Relaxed structures from a DFT study of B on Si's site near the interface of SiO2 on Si(001) (model 3)

They can include metastable forms and reference structures, such as a clean host or a free molecule. Learned potentials proposed many of the starting structures, and made any amorphous part.

A periodic cell (BH6O69Si132, charge -1), relaxed in HSE06:
208
Lattice="10.8886 0 0 0 10.8886 0 0.5359 0.1607 30.0152" pbc="T T T"
O 2.866 8.212 0.133
O 8.285 2.668 0.215
Si 4.011 9.368 0.517
Si 4.427 4.074 0.622
Si 1.725 7.116 0.586
Si 1.309 1.279 0.703
Si 7.194 1.488 0.664
Si 9.167 9.09 0.738
Si 9.393 3.731 0.807
Si 7.475 7.37 0.774
Si 2.863 5.415 1.832
Si 2.864 0.018 1.931
Si 0.126 8.196 1.947
Si 5.591 8.227 1.906
Si 5.697 2.732 2.032
Si 8.326 5.496 1.96
Si 0.042 2.608 2.146
Si 8.299 10.846 2.052
Si 4.252 6.772 3.239
Si 4.235 1.376 3.306
Si 1.498 4.087 3.283
Si 9.736 6.775 3.346
Si 1.483 9.568 3.317
Si 6.983 4.143 3.38
Si 6.861 9.561 3.378
Si 9.633 1.253 3.487
Si 2.871 8.151 4.61
Si 5.547 0.034 4.737
Si 2.862 2.735 4.66
Si 8.305 2.729 4.734
Si 0.181 5.426 4.712
Si 5.571 5.465 4.698
Si 8.296 8.16 4.655
Si 0.158 10.841 4.783
Si 4.214 4.094 6.046
Si 1.535 6.814 6.038
Si 4.189 9.515 6.037
Si 1.51 1.375 6.062
Si 6.925 1.388 6.084
Si 9.694 4.07 6.071
Si 6.946 6.819 6.053
Si 9.643 9.49 6.078
Si 0.148 2.713 7.439
Si 5.57 2.748 7.424
Si 8.311 5.439 7.4
Si 2.872 5.457 7.421
Si 0.141 8.143 7.406
Si 5.572 8.182 7.409
Si 2.849 10.884 7.41
Si 8.296 10.894 7.421
Si 4.207 1.374 8.754
Si 9.657 1.359 8.801
Si 1.512 4.083 8.78
Si 6.95 4.095 8.781
Si 4.228 6.82 8.795
Si 9.676 6.785 8.765
Si 1.479 9.525 8.769
Si 6.919 9.549 8.78
Si 2.878 2.728 10.138
Si 11.032 5.428 10.13
Si 5.602 5.456 10.145
Si 2.844 8.186 10.145
Si 8.294 8.153 10.088
Si 5.552 10.933 10.126
Si 11.022 10.876 10.147
Si 8.292 2.731 10.162
Si 1.52 1.356 11.484
Si 6.879 1.4 11.522
Si 4.248 4.09 11.505
Si 9.677 4.093 11.514
Si 1.502 6.778 11.494
Si 6.964 6.82 11.502
Si 9.626 9.497 11.462
Si 4.191 9.591 11.492
Si 11.061 2.713 12.823
Si 10.959 8.097 12.807
Si 5.58 8.226 12.784
Si 8.218 10.841 12.781
Si 2.914 5.454 12.861
Si 8.321 5.459 12.888
Si 2.852 10.93 12.918
Si 5.561 2.778 12.96
Si 9.604 1.318 14.033
Si 1.43 9.448 14.105
Si 1.562 4.059 14.191
Si 4.284 6.896 14.178
Si 6.882 9.528 14.229
Si 6.964 4.171 14.312
Si 9.653 6.801 14.302
Si 4.197 1.415 14.357
Si 10.873 10.757 15.364
Si 8.377 2.681 15.483
Si 11.101 5.398 15.544
Si 2.816 8.18 15.49
Si 5.764 5.769 15.634
Si 8.236 8.187 15.625
Si 3.031 2.978 15.733
Si 5.579 10.908 15.652
O 1.03 0.869 16.13
Si 10.098 3.662 16.733
Si 4.211 4.633 16.838
Si 7.266 1.169 16.891
Si 1.783 6.566 16.854
Si 4.003 9.631 16.866
Si 9.382 9.758 16.866
Si 0.799 2.026 17.236
O 2.316 2.617 17.218
Si 6.897 7.139 17.264
O 3.005 5.615 17.387
O 8.34 10.92 17.395
H 3.087 10.569 17.57
O 5.017 4.024 18.113
H 9.667 4.07 18.082
O 6.764 2.035 18.18
O 1.052 7.208 18.157
O 9.985 8.999 18.188
Si 5.356 8.547 18.39
O 11.168 1.293 18.578
Si 6.307 3.426 18.868
O 7.544 4.484 18.919
Si 10.612 7.693 18.925
O 9.548 6.462 18.951
Si 7.977 6.045 19.159
O 5.954 9.837 19.231
O 4.759 7.532 19.542
Si 10.917 1.266 20.171
O 5.832 3.128 20.362
O 11.061 8.154 20.404
O 9.337 1.206 20.563
O 0.685 2.612 20.732
Si 5.649 10.41 20.723
O 0.703 10.786 20.73
O 4.673 0.802 20.774
O 7.735 6.341 20.75
O 3.269 2.966 21.06
Si 4.735 2.351 21.249
Si 4.568 7.676 21.154
O 7.05 10.881 21.338
O 1.604 4.971 21.441
Si 10.941 9.445 21.372
O 3.05 7.262 21.51
O 4.917 9.214 21.54
Si 1.8 3.357 21.622
O 9.36 9.706 21.608
Si 8.596 0.241 21.652
O 5.542 6.708 21.989
Si 7.039 6.149 22.217
Si 2.331 6.088 22.361
O 7.007 4.588 22.663
O 5.27 2.53 22.761
O 0.787 9.173 22.77
O 8.716 0.888 23.107
O 1.544 2.84 23.122
O 3.466 5.264 23.158
O 1.316 6.72 23.434
O 7.729 7.009 23.403
Si 6.243 3.509 23.618
H 1.973 3.258 23.875
Si 0.663 8.099 23.972
O 10.017 7.824 24.301
O 7.257 2.576 24.447
Si 8.096 1.193 24.567
O 5.351 4.347 24.67
Si 3.941 5.12 24.689
Si 8.577 7.298 24.768
O 7.178 10.836 25.044
O 4.096 6.577 25.335
O 1.407 8.656 25.267
O 2.776 4.213 25.361
O 9.377 1.449 25.517
O 8.75 5.874 25.543
O 7.954 8.428 25.745
O 5.462 8.821 25.838
H 2.929 10.559 25.916
Si 6.872 9.622 26.113
O 0.835 2.651 26.2
Si 4.576 7.628 26.48
Si 2.196 9.414 26.462
Si 10.211 2.229 26.649
Si 2.124 3.508 26.668
O 9.427 3.623 26.949
Si 9.03 5.199 26.99
O 3.238 8.319 27.086
O 3.239 2.557 27.321
O 5.438 4.016 27.458
O 5.404 6.721 27.547
O 1.125 9.951 27.552
O 6.893 10.237 27.579
O 1.702 4.691 27.676
O 10.276 6.011 27.666
O 5.459 1.302 27.843
O 7.676 5.358 27.85
O 10.381 1.177 27.876
Si 4.694 2.671 28.049
Si 6.084 5.356 28.11
B 6.163 0.208 28.534
Si 0.628 5.488 28.575
Si 11.049 10.753 28.571
O 9.962 9.714 29.182
O 1.426 6.686 29.307
O 5.174 10.247 29.256
H 7.736 7.28 29.359
O 7.125 0.813 29.472
O 4.419 3.088 29.607
O 10.879 4.447 29.622
H 2.366 2.385 29.73
O 5.827 5.298 29.718
O 0.977 0.33 29.881

A periodic cell (BH6O69Si132, net moment 1 μB), relaxed in HSE06:
208
Lattice="10.8886 0 0 0 10.8886 0 0.5359 0.1607 30.0152" pbc="T T T"
O 2.864 8.214 0.142
O 8.292 2.666 0.229
Si 4.013 9.369 0.503
Si 7.199 1.489 0.642
Si 4.433 4.065 0.594
Si 1.722 7.116 0.566
Si 1.308 1.273 0.677
Si 9.154 9.086 0.707
Si 9.403 3.738 0.799
Si 7.465 7.364 0.751
Si 2.868 5.41 1.838
Si 2.862 0.021 1.927
Si 0.115 8.201 1.95
Si 5.592 8.223 1.907
Si 5.693 2.728 2.046
Si 8.32 5.501 1.961
Si 0.06 2.61 2.138
Si 8.301 10.837 2.064
Si 4.25 6.774 3.23
Si 4.233 1.369 3.307
Si 1.501 4.088 3.283
Si 9.731 6.778 3.345
Si 1.483 9.569 3.304
Si 6.981 4.145 3.372
Si 6.859 9.556 3.38
Si 9.634 1.266 3.469
Si 2.869 8.152 4.619
Si 5.547 0.033 4.745
Si 2.863 2.735 4.669
Si 8.304 2.732 4.744
Si 0.181 5.428 4.714
Si 5.569 5.47 4.707
Si 8.296 8.158 4.669
Si 0.155 10.841 4.783
Si 4.214 4.095 6.048
Si 1.532 6.814 6.04
Si 4.189 9.515 6.042
Si 1.507 1.374 6.061
Si 6.925 1.387 6.087
Si 9.694 4.075 6.073
Si 6.944 6.819 6.06
Si 9.642 9.494 6.08
Si 0.146 2.714 7.447
Si 5.571 2.75 7.432
Si 8.311 5.439 7.41
Si 2.87 5.458 7.43
Si 0.143 8.145 7.415
Si 5.569 8.182 7.42
Si 2.847 10.884 7.418
Si 8.296 10.896 7.432
Si 4.205 1.376 8.758
Si 9.657 1.361 8.808
Si 1.511 4.083 8.784
Si 6.95 4.095 8.788
Si 4.226 6.82 8.803
Si 9.676 6.788 8.77
Si 1.479 9.526 8.777
Si 6.918 9.55 8.786
Si 2.877 2.729 10.147
Si 11.032 5.429 10.137
Si 8.293 8.153 10.097
Si 5.551 10.934 10.133
Si 8.291 2.732 10.173
Si 5.601 5.456 10.154
Si 2.844 8.187 10.156
Si 11.021 10.877 10.156
Si 1.52 1.357 11.491
Si 6.877 1.401 11.528
Si 4.248 4.091 11.513
Si 9.676 4.095 11.521
Si 1.502 6.778 11.501
Si 6.964 6.82 11.509
Si 9.625 9.498 11.469
Si 4.191 9.593 11.5
Si 11.061 2.714 12.831
Si 10.958 8.097 12.814
Si 5.58 8.227 12.793
Si 8.215 10.842 12.787
Si 2.913 5.455 12.869
Si 8.321 5.46 12.897
Si 2.852 10.93 12.926
Si 5.56 2.779 12.968
Si 9.602 1.319 14.037
Si 1.431 9.448 14.11
Si 1.562 4.06 14.199
Si 4.284 6.896 14.184
Si 6.882 9.529 14.237
Si 6.964 4.172 14.32
Si 9.653 6.802 14.31
Si 4.197 1.415 14.364
Si 10.873 10.759 15.368
Si 8.377 2.682 15.49
Si 2.817 8.18 15.496
Si 11.101 5.398 15.551
Si 5.765 5.771 15.641
Si 8.239 8.19 15.631
Si 3.033 2.979 15.741
Si 5.579 10.908 15.658
O 1.033 0.88 16.116
Si 10.099 3.663 16.741
Si 4.212 4.634 16.846
Si 7.265 1.17 16.898
Si 1.783 6.568 16.861
Si 4.002 9.633 16.871
Si 9.385 9.76 16.875
Si 0.8 2.024 17.238
O 2.317 2.615 17.222
Si 6.898 7.141 17.267
O 3.006 5.616 17.39
O 8.34 10.921 17.397
H 3.083 10.572 17.568
O 5.019 4.025 18.118
H 9.666 4.071 18.088
O 6.763 2.037 18.183
O 1.053 7.212 18.159
O 9.986 9 18.193
Si 5.357 8.549 18.395
O 11.165 1.276 18.568
Si 6.309 3.428 18.874
O 7.546 4.485 18.916
Si 10.614 7.694 18.932
O 9.549 6.462 18.95
Si 7.98 6.044 19.161
O 5.953 9.842 19.229
O 4.763 7.532 19.543
Si 10.92 1.263 20.164
O 5.839 3.131 20.368
O 11.062 8.153 20.41
O 9.341 1.207 20.56
O 0.694 2.614 20.708
O 7.734 6.343 20.748
Si 5.65 10.413 20.724
O 0.707 10.786 20.729
O 4.675 0.806 20.775
O 3.274 2.973 21.058
Si 4.569 7.679 21.155
Si 4.738 2.353 21.25
O 7.052 10.883 21.335
O 1.602 4.973 21.434
Si 10.945 9.448 21.375
O 3.05 7.266 21.508
O 4.92 9.216 21.539
Si 8.598 0.243 21.648
Si 1.8 3.358 21.608
O 9.364 9.709 21.613
O 5.542 6.711 21.992
Si 7.038 6.152 22.215
Si 2.33 6.089 22.352
O 7.009 4.593 22.668
O 5.272 2.532 22.765
O 0.79 9.175 22.773
O 8.714 0.895 23.104
O 1.534 2.837 23.107
O 3.467 5.263 23.15
O 1.321 6.718 23.435
O 7.733 7.015 23.397
Si 6.245 3.512 23.618
H 1.967 3.255 23.856
Si 0.668 8.097 23.969
O 10.024 7.823 24.309
O 7.256 2.581 24.455
Si 8.093 1.197 24.561
O 5.351 4.35 24.673
Si 3.942 5.123 24.676
Si 8.58 7.301 24.759
O 7.177 10.839 25.045
O 4.095 6.579 25.33
O 1.411 8.653 25.269
O 2.776 4.22 25.357
O 9.373 1.444 25.52
O 8.746 5.874 25.536
O 7.956 8.426 25.745
O 5.463 8.823 25.838
H 2.932 10.563 25.917
Si 6.876 9.62 26.102
O 0.837 2.648 26.192
Si 4.576 7.628 26.471
Si 2.203 9.413 26.455
Si 10.213 2.229 26.638
Si 2.127 3.506 26.653
O 9.434 3.624 26.952
Si 9.031 5.199 26.976
O 3.243 8.321 27.09
O 3.241 2.554 27.311
O 5.447 4.008 27.455
O 5.404 6.719 27.545
O 1.134 9.948 27.556
O 6.898 10.231 27.577
O 1.706 4.679 27.679
O 10.277 6.014 27.657
O 5.461 1.294 27.831
O 10.387 1.184 27.878
O 7.683 5.356 27.851
Si 4.697 2.664 28.028
Si 6.09 5.354 28.093
B 6.167 0.201 28.508
Si 0.63 5.488 28.555
Si 11.05 10.754 28.555
O 9.952 9.716 29.164
O 1.429 6.688 29.295
H 7.719 7.271 29.34
O 5.181 10.247 29.253
O 7.126 0.818 29.462
O 4.425 3.071 29.598
O 10.881 4.463 29.622
H 2.363 2.367 29.692
O 5.831 5.293 29.709
O 0.96 0.317 29.89

A periodic cell (BH12O138Si265, charge -1), relaxed in HSE06:
416
Lattice="10.8886 10.8886 0 -10.8886 10.8886 0 0.5359 0.1607 30.0152" pbc="T T T"
O -8.036 8.217 0.134
O 2.827 8.179 0.183
O -2.606 13.554 0.215
O -2.565 2.697 0.285
Si -6.886 9.37 0.52
Si 1.678 7.078 0.627
Si -6.476 14.958 0.624
Si 4.422 14.995 0.646
Si 1.707 18.016 0.591
Si -1.732 9.096 0.748
Si 3.943 9.301 0.651
Si -9.588 12.167 0.719
Si 1.298 12.159 0.72
Si -3.702 12.377 0.663
Si -3.421 7.373 0.788
Si 7.259 12.439 0.8
Si -1.5 14.618 0.807
Si -3.426 18.252 0.797
Si -1.731 19.979 0.764
Si -1.451 3.768 0.864
Si 2.845 16.316 1.849
Si 2.848 5.394 1.857
Si -5.308 8.228 1.916
Si -8.031 10.904 1.942
Si -2.563 5.513 1.993
Si 0.097 8.193 1.976
Si 5.588 8.197 1.966
Si 2.831 10.907 1.989
Si -5.199 13.617 2.034
Si -2.57 16.375 1.978
Si 0.117 19.09 1.97
Si -2.601 10.849 2.061
Si 8.315 10.832 2.118
Si 5.678 13.644 2.075
Si 0.065 2.61 2.186
Si 0.035 13.498 2.156
Si 1.504 4.082 3.327
Si 4.229 6.749 3.273
Si -6.646 6.778 3.251
Si -9.411 9.573 3.333
Si -6.66 12.265 3.314
Si 4.228 12.263 3.339
Si 1.489 14.974 3.294
Si -3.907 4.158 3.411
Si -1.166 6.783 3.388
Si -4.037 9.564 3.388
Si 1.456 9.553 3.355
Si 6.85 9.559 3.42
Si -3.92 15.025 3.39
Si -1.16 17.66 3.36
Si -1.266 12.143 3.495
Si 9.646 12.153 3.527
Si 2.858 8.143 4.643
Si -8.027 8.152 4.629
Si 0.173 5.425 4.74
Si -5.33 5.475 4.721
Si -2.608 8.168 4.684
Si -5.35 10.924 4.749
Si -8.022 13.614 4.692
Si -2.594 13.616 4.748
Si 2.849 13.627 4.683
Si -5.324 16.342 4.725
Si 0.173 16.311 4.728
Si -2.595 19.04 4.683
Si -2.591 2.732 4.763
Si 0.137 10.844 4.805
Si 5.537 10.923 4.772
Si 0.161 21.726 4.813
Si -1.201 4.071 6.097
Si -3.954 6.823 6.077
Si 1.525 6.807 6.069
Si -6.705 9.516 6.051
Si -1.258 9.492 6.105
Si 4.178 9.511 6.062
Si -9.379 12.259 6.089
Si -3.972 12.274 6.099
Si 1.499 12.26 6.079
Si 6.919 12.277 6.11
Si -6.677 14.975 6.075
Si -1.204 14.955 6.084
Si 4.207 14.984 6.064
Si -3.952 17.701 6.074
Si 1.528 17.698 6.052
Si -1.249 20.375 6.1
Si -2.587 5.439 7.422
Si 2.866 5.451 7.448
Si 0.131 8.142 7.43
Si -5.328 8.184 7.431
Si 5.565 8.178 7.431
Si -8.042 10.878 7.434
Si -2.603 10.895 7.446
Si 2.837 10.882 7.431
Si 8.291 10.89 7.444
Si -5.32 13.629 7.449
Si 5.561 13.636 7.445
Si -2.583 16.321 7.42
Si 2.863 16.344 7.442
Si 0.137 19.024 7.427
Si 0.143 2.71 7.463
Si 0.139 13.601 7.458
Si 1.506 4.078 8.802
Si -1.221 6.782 8.785
Si 4.222 6.816 8.815
Si -3.978 9.547 8.801
Si 1.47 9.522 8.789
Si 6.912 9.545 8.799
Si -1.239 12.246 8.82
Si 9.652 12.244 8.82
Si -6.685 12.257 8.775
Si 4.198 12.26 8.77
Si -3.942 14.978 8.8
Si 1.504 14.968 8.796
Si 6.943 14.981 8.799
Si -1.218 17.667 8.782
Si 4.22 17.707 8.813
Si 1.474 20.407 8.787
Si -2.602 8.149 10.11
Si 5.544 10.931 10.144
Si -2.6 19.035 10.107
Si 0.136 5.424 10.15
Si 2.837 8.183 10.165
Si -5.343 10.929 10.151
Si 0.126 10.873 10.166
Si -8.016 13.61 10.159
Si -2.602 13.617 10.185
Si 2.87 13.613 10.157
Si 8.284 13.617 10.181
Si -5.29 16.34 10.164
Si 0.137 16.311 10.15
Si 5.595 16.342 10.164
Si 2.837 19.069 10.167
Si 0.128 21.758 10.165
Si -1.22 4.087 11.53
Si -3.93 6.813 11.519
Si 1.497 6.774 11.51
Si -1.267 9.493 11.48
Si 9.622 9.491 11.477
Si -6.705 9.585 11.51
Si 4.184 9.589 11.507
Si -9.374 12.237 11.5
Si 1.513 12.24 11.501
Si -4.014 12.286 11.541
Si 6.871 12.286 11.537
Si -6.645 14.973 11.521
Si -1.217 14.977 11.533
Si 4.243 14.974 11.521
Si -3.929 17.701 11.519
Si 1.498 17.66 11.512
Si 0.165 2.704 12.838
Si 0.067 8.093 12.825
Si -5.317 8.219 12.803
Si 5.571 8.221 12.799
Si -2.675 10.838 12.801
Si 8.211 10.838 12.794
Si 0.166 13.594 12.843
Si 0.066 18.979 12.824
Si 2.906 5.446 12.878
Si -2.574 5.452 12.906
Si -8.044 10.922 12.934
Si 2.845 10.925 12.934
Si -2.573 16.341 12.907
Si 2.908 16.333 12.882
Si -5.334 13.663 12.979
Si 5.553 13.663 12.979
Si 9.599 12.198 14.045
Si 1.428 9.444 14.121
Si -1.289 12.201 14.053
Si 1.429 20.328 14.119
Si 1.554 4.049 14.205
Si 4.273 6.89 14.187
Si -4.011 9.523 14.24
Si 6.876 9.525 14.237
Si 1.558 14.936 14.21
Si 4.277 17.775 14.193
Si -1.237 6.793 14.314
Si -3.929 15.051 14.328
Si 6.96 15.052 14.329
Si -1.238 17.682 14.316
Si -6.699 12.297 14.368
Si 4.188 12.299 14.372
Si -0.013 10.756 15.383
Si 10.874 10.753 15.376
Si 2.812 8.176 15.508
Si -2.516 13.562 15.506
Si 8.376 13.56 15.498
Si 2.812 19.062 15.509
Si 0.209 5.389 15.561
Si 5.755 5.765 15.641
Si -2.65 8.186 15.635
Si 8.236 8.188 15.634
Si 0.21 16.278 15.561
Si 3.026 2.971 15.745
Si -5.128 5.764 15.652
Si -5.315 10.901 15.663
Si 5.575 10.902 15.663
Si 3.028 13.86 15.755
O 1.04 0.883 16.107
O 1.04 11.766 16.127
Si -0.792 3.653 16.751
Si 4.202 4.631 16.846
Si -0.792 14.544 16.752
Si 1.778 6.563 16.867
Si -6.888 9.628 16.878
Si 4.001 9.631 16.879
Si -1.506 9.755 16.883
Si 9.382 9.756 16.883
Si -3.632 12.046 16.904
Si 7.261 12.05 16.9
Si 4.208 15.52 16.86
Si 1.779 17.448 16.867
Si 0.803 2.018 17.236
O 2.318 2.611 17.235
Si 0.8 12.911 17.247
O 2.317 13.502 17.244
Si -3.986 7.134 17.27
Si 6.89 7.134 17.259
O 2.999 5.61 17.401
O -2.552 10.914 17.41
O 8.337 10.915 17.409
O 3 16.498 17.407
H -7.803 10.564 17.586
H 3.085 10.568 17.584
H -1.22 4.052 18.103
O -5.885 14.9 18.117
H -1.212 14.947 18.105
O 5.009 14.908 18.138
O 1.051 7.208 18.171
O -0.91 8.994 18.205
O -4.145 12.902 18.195
O 6.755 12.917 18.187
O 1.044 18.092 18.167
O -0.913 19.881 18.206
Si -5.522 8.545 18.389
Si 5.353 8.537 18.396
O 0.288 1.254 18.562
O 0.277 12.165 18.58
O -3.347 4.475 18.927
Si -0.28 7.687 18.937
Si -4.596 14.3 18.87
Si 6.305 14.306 18.878
O -3.354 15.351 18.903
O -1.351 17.337 18.95
Si -0.287 18.569 18.932
O -1.34 6.451 18.96
Si -2.922 16.913 19.134
Si -2.911 6.035 19.164
O -4.923 9.833 19.232
O 5.961 9.817 19.248
O -6.114 7.527 19.541
O 4.743 7.522 19.542
Si 0.022 1.24 20.151
Si 0.022 12.149 20.172
O 0.162 8.146 20.42
O -5.075 14.016 20.367
O 5.842 13.997 20.375
O 0.159 19.02 20.417
O 9.325 12.058 20.526
O -1.558 12.097 20.565
O 0.659 2.596 20.713
Si -5.244 10.413 20.717
Si 5.648 10.387 20.737
O -10.191 10.769 20.732
O 0.693 10.783 20.741
O 0.682 13.498 20.729
O -3.185 17.205 20.723
O -3.149 6.325 20.758
O -6.233 11.685 20.754
O 4.674 11.671 20.787
O -7.646 13.843 21.047
O 3.27 13.84 21.047
Si -6.311 7.678 21.149
Si 4.549 7.658 21.152
Si -6.179 13.23 21.237
Si 4.734 13.223 21.249
O -3.853 10.899 21.344
O 1.574 4.959 21.425
Si 0.036 9.443 21.378
O 7.045 10.855 21.367
Si 0.054 20.317 21.378
O 3.029 7.252 21.509
O -5.973 9.217 21.537
O 1.618 15.848 21.458
O 3.061 18.142 21.496
Si 1.772 3.344 21.603
O 4.912 9.191 21.552
O -1.546 9.707 21.609
O 9.364 9.692 21.634
Si 8.598 11.114 21.637
Si 1.805 14.231 21.616
Si -2.303 11.135 21.651
O -5.34 6.718 21.995
O 5.516 6.677 21.985
Si -3.85 6.145 22.221
Si -3.878 16.992 22.18
Si 2.298 6.075 22.346
Si 2.364 16.966 22.358
O -3.909 15.436 22.636
O -3.898 4.585 22.679
O 0.764 9.173 22.782
O -5.66 13.399 22.759
O 5.255 13.407 22.768
O 0.8 20.043 22.771
O 1.508 2.828 23.104
O 3.428 5.247 23.149
O -2.176 11.78 23.11
O 8.742 11.804 23.078
O 1.56 13.705 23.117
O 3.512 16.152 23.151
O 1.282 6.707 23.421
O -3.155 7 23.407
O -3.163 17.836 23.363
O 1.385 17.601 23.462
Si -4.678 14.375 23.605
Si 6.227 14.388 23.619
H 1.945 3.239 23.855
H 1.983 14.139 23.863
Si 0.647 8.089 23.971
Si 0.681 18.963 23.965
O -0.853 18.62 24.237
O -0.882 7.83 24.339
O 7.24 13.445 24.448
O -3.665 13.453 24.444
Si 8.106 12.082 24.527
Si -2.813 12.078 24.561
Si 3.91 5.098 24.672
O -5.56 15.233 24.654
O 5.339 15.204 24.695
Si 3.947 16.01 24.691
Si -2.286 18.099 24.701
Si -2.326 7.296 24.779
O -3.722 10.828 25.036
O 7.189 10.805 24.969
O 4.053 6.559 25.327
O 1.417 8.631 25.262
O 2.75 15.123 25.341
O 1.345 19.548 25.292
O 2.754 4.19 25.355
O 4.113 17.455 25.362
O -1.546 12.341 25.529
O 9.349 12.319 25.529
O -2.139 16.705 25.524
O -2.153 5.87 25.554
O 7.984 8.369 25.658
O -2.968 8.416 25.755
O -5.458 8.849 25.829
O 5.469 8.783 25.771
H -8.016 10.573 25.915
H 2.894 10.578 25.893
Si 6.901 9.538 25.952
Si -4.037 9.626 26.11
O 0.806 2.644 26.209
O 0.788 13.568 26.18
Si 4.558 7.61 26.448
Si 2.183 9.42 26.445
Si -6.33 7.657 26.483
Si -8.734 9.422 26.469
Si 2.057 14.451 26.638
Si -0.703 2.224 26.655
Si 2.102 3.5 26.668
Si -0.708 13.116 26.656
O -1.498 3.612 26.958
Si -1.879 5.195 26.998
O -1.491 14.502 26.992
Si -1.889 16.075 26.997
O -7.681 8.331 27.078
O 3.265 8.362 27.071
O -7.68 13.435 27.329
O 3.164 13.509 27.334
O 5.36 15.013 27.449
O 5.388 6.731 27.532
O 1.121 9.944 27.546
O 6.941 10.157 27.455
O -5.49 14.909 27.453
O -5.484 6.801 27.584
O -4.012 10.242 27.577
O 1.647 15.639 27.638
O 1.096 20.841 27.578
O 1.683 4.692 27.668
O -0.634 5.997 27.685
O -0.671 16.919 27.687
O -5.447 12.194 27.845
O 5.391 12.312 27.774
O -3.251 16.255 27.836
O -3.238 5.358 27.855
O -0.503 12.06 27.874
O 10.341 12.063 27.888
Si 4.605 13.699 28.032
Si -6.221 13.557 28.05
Si -4.84 16.244 28.104
Si 6.067 16.318 28.13
B -4.738 11.1 28.533
Si 6.167 11.097 28.522
Si 0.619 5.484 28.581
Si 0.16 10.748 28.57
Si 11.023 10.76 28.592
Si 0.587 16.407 28.579
O -0.923 9.712 29.191
O 9.92 9.733 29.204
O 1.417 6.683 29.313
O 5.114 10.172 29.333
O -5.725 10.25 29.26
O 1.395 17.596 29.315
H -3.152 7.267 29.375
H -3.188 18.178 29.382
O -3.773 11.708 29.467
O 7.222 11.795 29.517
O 0.006 4.449 29.646
O -6.489 13.975 29.609
O 4.423 14.005 29.612
O -0.015 15.343 29.623
H 2.347 2.381 29.738
O -5.098 16.195 29.711
O 5.818 16.213 29.735
H 2.394 13.259 29.764
O -9.949 11.232 29.905
O 0.992 11.215 29.871
